beta-Si3N4 [P63/m], Zn on Si's site, charge 0, spin 1, about Cs symmetry, nucleus: N with 2 Si at 1.66 to 1.67 Å and 1 Zn at 1.89 Å, 3.17 Å from the atom with the most spin, mean of 2 alike
functional: PBEsol on HSE06 geometries
isotropic ¹⁴N hyperfine coupling a: 1.40 MHz
axial ¹⁴N hyperfine coupling b (A∥ = a + 2b): 1.38 MHz
quadrupole coupling eQVzz/h of ¹⁴N: -1.28 MHz
net spin on the atom (in its Voronoi cell): 0.076 electrons

wurtzite GaN [P63mc], interstitial N, charge 0, spin 1/2, about Cs symmetry, nucleus: N with 1 N at 1.34 Å and 2 Ga at 1.88 to 1.90 Å, part of the defect and with the most spin
functional: HSE06
isotropic ¹⁴N hyperfine coupling a: 26.2 MHz
axial ¹⁴N hyperfine coupling b (A∥ = a + 2b): 32.3 MHz
quadrupole coupling eQVzz/h of ¹⁴N: -3.11 MHz
field-gradient asymmetry η: 0.20
net spin on the atom (in its Voronoi cell): 0.623 electrons
net s spin on the atom (in its PAW sphere): 0.017 electrons

sinoite (Si₂N₂O), Vac(N)-O(N) complex, charge +1, spin 1/2, about C1 symmetry, nucleus: N with 3 Si at 1.71 to 1.74 Å, 4.7 Å from the atom with the most spin
functional: r²SCAN on HSE06 geometries
remark: this charge is never the stable one; in a test radical the isotropic part was over 25% off the all-electron value
isotropic ¹⁴N hyperfine coupling a: 15.4 MHz
axial ¹⁴N hyperfine coupling b (A∥ = a + 2b): 3.33 MHz